| Crystal | Symmetry | System | Method | Remark | Result |
|---|---|---|---|---|---|
| Ta replacing Al at the Σ5 (310) symmetric tilt boundary about [001] in the θ phase CuAl2 | - | one solute atom per 0.91 nm² | DFT-r2SCAN | not checked against measurements | ΔE_seg for the lowest-energy segregation site, bulk CuAl2 substitutional reference (negative = attractive) -0.40 eV |
| Cl/Ge(001)-(2×1) | - | reaction H(g) + Cl* → HCl(g) (abstraction by a radical) at a surface Sn atom next to Ge, 2.56 nm² cell | r²SCAN+rVV10 | not checked against measurements | reactant adsorption energy (negative if bound) -0.07 eV; reaction energy ΔE, separated reactants → separated products -1.13 eV; reaction energy ΔE, separated reactants → adsorbed products (before desorption) -1.42 eV; energy required to desorb the gaseous product 0.29 eV |
| AlTiN2 | I41/amd | diffusion of N-site Ir via N vacancies, an ordered alloy | DFT-r2SCAN | - | Bader charge on Ir at the saddle point -2.11 e; m_Ir at the TS 0.01 μ_B; transition-state relaxation volume 23.1 Å³; minimum Ir-N distance at the transition state 2.03 angstrom; minimum Ir-Al distance at the transition state 2.23 angstrom; minimum Ir-Ti distance at the transition state 2.26 angstrom |
| 4H-SiC | - | Nb at the Si position (NbSi), 4H polytype, charge 0, spin 1/2, on the quasi-cubic site of Si, about C1 symmetry, nucleus: Si with 4 C at 1.86 to 1.89 Å, 3.21 Å from the atom with the most spin | DD-PBE0 on HSE06 geometries | not fully relaxed; the isotropic part lacks core polarization | isotropic hyperfine interaction with the ²⁹Si nucleus -54.4 MHz; anisotropic ²⁹Si hyperfine constant b (A∥ = a + 2b) -2.36 MHz |
| cluster of 4 Bi atoms on a MoTe2 monolayer | - | unreacted with the surface | HSE06+D3(BJ)//r²SCAN+rVV10 | the same calculation in r2SCAN+rVV10 missed its lab check | energy of the heaped or upright form relative to the flat-lying form -1.32 eV |
| the gas-phase protolysis WOF4 + HN(CH3)2 → WO(N(CH3)2)F3 + HF | - | - | PW6B95-D3(BJ)//ωB97X-D3(BJ) | the same calculation in ωB97M-V missed its lab check on activation energies | activation enthalpy ΔH‡ at 298 K for the singlet pathway from isolated reactants 21.6 kJ/mol |
| amorphous indium gallium zinc oxide with an atomic ratio of In:Ga:Zn = 3:2:1 | - | O atom (bonded to 1 In and 2 Ga; 3.54 Å from the defect) at interstitial H (charge +1; as a hydroxyl; nearest metals Ga at 2.4 Å, In at 2.6 Å, Ga at 2.7 Å, Ga at 3.1 Å and Ga at 3.2 Å) | DFT-r2SCAN | such values missed their lab check; a learned potential made the glass; includes a lasting rearrangement of the glass | oxygen-17 quadrupolar coupling C_Q 5.50 MHz; electric field gradient asymmetry parameter 0.43 |
| the reaction Al(C2H5)(EtCp)* → Al(EtCp)* + C2H5* on Al/Ru-terminated RuAl(110) | - | - | r²SCAN+rVV10//rev-vdW-DF2 | this method puts whole depositions too far uphill; an adsorbate's ring lies on the surface, and has nearly left its metal; the slab's lower magnetic state isn't used | ΔE_r (each adsorbed species calculated separately) -0.20 eV |
| unfunctionalized MgO(100) | - | ordered monolayer of the carboxylic acid C9H18O2 (R-COOH → RCOO* + H*, R = octyl, H* on a surface anion), 3.25 molecules per nm², 2 per cell | BEEF-vdW on rev-vdW-DF2 geometries | this kind of calculation missed its lab check; such changes were mostly too negative | work function shift relative to the uncoated surface, from the vacuum potential step in the absence of band bending 0.79 eV |
| α-cristobalite SiO2(101) with a single-silanol density of 4.9 nm⁻² | - | band of the bend of OH bonded to Si (the 2nd highest in wavenumber of 3 such; 2 modes per cell) at the reacting site after the step Si-O-H* + HfCl4 → Si-O-HfCl3* + HCl (earlier: SiCl4 binds at O-H and loses Cl as HCl, then H2O replaces the grafted group's Cl with OH, releasing HCl (three times)), 1.6 nm² cell | r²SCAN+rVV10 | such values missed their lab check in r2SCAN+rVV10; the product may have lower forms | intensity-weighted band center in the harmonic approximation 1028 cm^-1 |
| atomic F on the Si/Ti-terminated Ti5Si3(0001) surface | - | the most weakly bound atom of an adsorbed layer of 10.4 F atoms/nm² (5 per cell), with the others left on the surface, most stable site | rev-vdW-DF2 | metastable, as a structure with one of the layer's atoms under the surface lies lower | perpendicular height of fluorine measured from the outermost atoms of the clean surface 1.59 angstrom; F–Si nearest-neighbour distance 1.70 angstrom; distance d_F–F to the nearest neighbouring F of the overlayer 2.44 angstrom; q_Bader(F) -0.82 e |
| grain-boundary diffusion of Ge along the Σ11 (113)[1-10] symmetric tilt boundary of fcc Cu | - | - | RPBE | the same calculation in r2SCAN missed its lab check | substitutional Ge energy relative to the most stable Ge site there 0.00 eV; energy of the Ge_Cu–v_Cu pair above the most favourable Ge configuration there 0.69 eV |
| InP | F-43m | phosphorus vacancy in the indium core of the 90° Shockley partial, Burgers vector 1/6⟨112⟩, line along ⟨110⟩, glide plane (111), core structure: glide set, with the double-period reconstruction, one defect per 16.7 Å of line | DFT-r2SCAN | not checked against measurements | charge transition level ε(+1/-1) in the bulk, relative to the VBM 0.76 eV |
| [Sn(C2H4NO2)(OH)3(H2O)] = [Sn(C2H4NO2)(OH)4]⁻ + H⁺ in aqueous solution | - | ligand, in any protonation state: glycinate | PBE0-D3(BJ)/SMD//B3LYP-D4 with 12 explicit outer waters | the same calculation in ωB97M-V/SMD missed its lab check; the method's mean absolute error on like measurements is 2.2 log units | pKa (25 °C) 4.0 |
| reaction Co(CH2CHCH2)(CO)3* → Co(CH2CHCH2)(CO)2* + CO* on the Co/Si termination of CoSi(100) precovered by H at 15.4 per nm² | - | 1.56 nm² cell | harmonic transition-state theory on r²SCAN+rVV10//rev-vdW-DF2 | the same calculation in rev-vdW-DF2 missed its lab check on clean surfaces' barriers; the slab's lower magnetic state isn't used; may be too fast, as any rise to the separated fragments isn't counted | log10 of the probability of reaction per impinging gas molecule at 300 °C, provided the layer does not block it -1.9 |
| WZ Al0.67Sc0.33N(0001) between (0001)-oriented ruthenium plates with no voltage across them | - | 8 cation planes thick, ordered alloy with zigzag chains of the rarer cation, hcp Ru strained to fit the film, abrupt single-domain model, with 1/3 N added for each outermost cation at its top interface | TASK on r²SCAN+rVV10 geometries | not checked against measurements; such voltages were far off in lab checks, mostly with the wrong sign | built-in voltage V_bi (top minus bottom electron barrier, D = 0) 0.44 V |
| reaction of GeCl2I2 with HI to form GeClI3 and HCl in the gas phase | - | - | transition-state theory with Eckart tunneling on ωB97M-V//ωB97X-D3(BJ) | this method missed its lab check on rates | log10 of the fraction of collisions leading to reaction at 100 °C (high-pressure limit) -24.1; log10 of the fraction of collisions leading to reaction at 200 °C (high-pressure limit) -19.9; log10 of the fraction of collisions leading to reaction at 300 °C (high-pressure limit) -17.2; log10 of the fraction of collisions leading to reaction at 400 °C (high-pressure limit) -15.2 |
| an extra Ca atom in hydrogenated amorphous silicon, with 10% H | - | charge 0, mean over cells' lowest sites | DFT-r2SCAN | this method missed its lab check; a learned potential made the glass | nearest-neighbour distance from Ca 2.50 angstrom |
| W at the Σ5 (001) twist grain boundary in fcc Ir | - | substituting for Ir, 1.35 solute atoms per nm² | LAK + Landauer transport | the same calculation in r2SCAN missed its lab check on pure metals' clean boundaries; may not be converged | increase in resistance-area product over the clean boundary 0.065 fΩ m²; areal resistance 0.688 fΩ m²; average probability of electron reflection 57.8 %; G/A (Landauer) 0.8402 ×10¹⁵ S/m² |
| InGaZnO4 (amorphous, surface OH: 6.9 nm⁻²) | - | band of the Si-H stretch of SiH2 bonded to N and O (the lower in wavenumber of 2 such; one mode per cell) at the reacting site before the step O-SiH2(NEt2)* + H2O → O-SiH2(OH)* + HNEt2 (earlier: SiH2(NEt2)2 binds at O-H and loses NEt2 as HNEt2), 1.2 nm² cell | DFT-PBEsol | such values missed their lab check in r2SCAN+rVV10; one small patch, and a learned potential made the glass | harmonic vibrational wavenumber ν̃ 2052 cm^-1 |
| m-ZrO2 | - | Ba at the Zr position (BaZr), net spin 1 μB at charge +1 and 0 μB at charge 0 | DFT-HSE06 | the same atoms are lower as another defect; from an extrapolated curve; such values missed their lab check | Franck–Condon relaxation energy in charge state +1 after a vertical transition from charge state 0 1.09 eV; dimensionless Huang–Rhys coupling constant S for the defect relaxing in charge state +1 from its charge 0 geometry 26 |
| amorphous Ga-Zn mixed oxide with a molar Ga-to-Zn ratio of 1:1 | - | O atom (bonded to 2 Ga and 1 Zn; 2.86 Å from the defect) at an O vacancy (charge 0; the missing O was bonded to 2 Ga and 1 Zn; nearest metals Ga at 1.4 Å, Zn at 1.8 Å, Ga at 2.0 Å, Zn at 3.1 Å and Zn at 3.2 Å) | LAK on r²SCAN geometries | such values missed their lab check; a learned potential made the glass | oxygen-17 quadrupolar coupling C_Q 3.64 MHz |
| amorphous indium gallium zinc oxide with an atomic ratio of In:Ga:Zn = 2:3:1 | - | Zn atom (bonded to 4 O; 2.39 Å from the defect) at interstitial H (charge +1; as a hydroxyl; nearest metals Zn at 2.3 Å, Zn at 2.4 Å, Ga at 2.4 Å, Ga at 2.5 Å and In at 3.0 Å) | LAK on r²SCAN geometries | such values missed their lab check; a learned potential made the glass | ⁶⁷Zn quadrupole coupling C_Q (eQV_zz/h) 10.8 MHz |
| amorphous In-Zn mixed oxide with a molar In-to-Zn ratio of 1:2 | - | In atom (bonded to 6 O; 3.40 Å from the defect) at an O vacancy with two H 4.1 and 4.2 Å away (charge 0; as two H on metals; the missing O was bonded to 4 In; the metals nearest to the vacant site are In at 2.3 Å, In at 2.6 Å, In at 2.6 Å, In at 2.8 Å and Zn at 3.0 Å) | HSE06 on r²SCAN geometries | such values missed their lab check, which had only other elements; a learned potential made the glass | ¹¹⁵In nuclear quadrupole coupling constant (C_Q) 299 MHz |
| cleavage of the Mo–O bond by aqueous OH⁻ in the MoO2(OH)-OMoO2OH cluster model of MoO3 | - | no further explicit waters, etchant at 1 mol/L, hydrolysis | ωB97M-V/SMD//B3LYP-D4 | this method missed its lab check; includes the metal's uptake of water; the metal may hold too few waters; with so few waters the separated reactants lie too high, so the etchant seems too reactive; forms with a further bridge, which can be much lower, were left out | electronic energy of the reactant complex relative to the isolated reactants -185.8 kJ/mol; TS electronic energy relative to free reactants (Mo-O bond breaking) -164.1 kJ/mol; E_el(product complex) − E_el(separated reactants) -167.5 kJ/mol |
| the first transition state in the aqueous cleavage of the Si-O bond of Si(C2H5)(CH3)2-OSiH3 (a cluster model of a silylated oxide or low-k film) by HF2⁻ | - | 3 further explicit waters, etchant at 1 mol/L, associative path; at this point: Si-F forms | ωB97M-V/SMD//B3LYP-D4 | - | Si(central)–O(leaving) Wiberg index 0.51; IAO charge on the central Si atom 1.52 e; partial charge on the leaving oxygen from intrinsic atomic orbital analysis -0.97 e; Wiberg bond index of the forming Si–F bond 0.20 |
| initially bare Ge(100), with buckled dimers (p(2×2)), then modified (added Br: 6.3 per nm²) | - | recoil ejection of Br from the surface, kick along the outward normal to the Br atom, which has 1 Br-Ge bond to the surface and is outermost, 1.28 nm² cell at 0 K, one trajectory after a recoil of 3.941 eV | r²SCAN molecular dynamics | - | attractive force drawing Br back to the surface after 17.28 fs 2.10 eV/Å; attractive force drawing Br back to the surface after 38.39 fs 1.84 eV/Å; attractive force drawing Br back to the surface after 64.73 fs 1.42 eV/Å; attractive force drawing Br back to the surface after 98.61 fs 0.66 eV/Å; attractive force drawing Br back to the surface after 134.61 fs 0.32 eV/Å |
| Si-I | - | complex formed by S at a substitutional site and Se at a substitutional site (SSi–SeSi), charge +1, spin 1/2, about C3v symmetry, nucleus: Si with 4 Si at 2.35 to 2.37 Å, 5.9 Å from the atom with the most spin, mean of 6 alike | DFT-HSE06 | probably depends on the cell's size; sensitive to the k-mesh; the isotropic part lacks core polarization | isotropic hyperfine interaction with the ²⁹Si nucleus -11.4 MHz; anisotropic ²⁹Si hyperfine constant b (A∥ = a + 2b) -0.39 MHz |
| Ta-for-W substitution in amorphous Ta40W35Si25 | - | mean over sites | DFT-r2SCAN | a learned potential made the glass | q_Bader(Ta) 0.52 e; Ta Bader volume 15.7 Å³; magnetic moment of Ta 0 μ_B; nearest-neighbour distance from Ta 2.50 angstrom |
| Ru | P63/mmc | randomly distributed substitutional Rh on Ru sites, 25.0 per 100 lattice sites | LDA on PBEsol geometries | - | density of states at the Fermi level 0.81 states/(eV atom) |
| amorphous indium gallium zinc oxide with an atomic ratio of In:Ga:Zn = 5:1:3 | - | O atom (bonded to 1 In, 2 Ga and 1 Zn at 1.90 to 2.25 Å), defect-free, quenched sample 6 | r²SCAN with semicore states | such values missed their lab check; a learned potential made the glass | oxygen-17 quadrupolar coupling C_Q 1.61 MHz |
| TiSi2 | Fddd | I interstitial (I_{i}), I takes a site of Si and pushes that atom out, under 1 bar each of HI and H2, if no compound forms | RPBE on rescaled r²SCAN geometries | not checked against measurements; the small cell strains the interstitial, raising its energy | base-10 logarithm of the solid solubility of iodine at 100 °C in atoms per matrix atom -75.1; base-10 logarithm of the solid solubility of iodine at 400 °C in atoms per matrix atom -44.2; base-10 logarithm of the solid solubility of iodine at 800 °C in atoms per matrix atom -29.7 |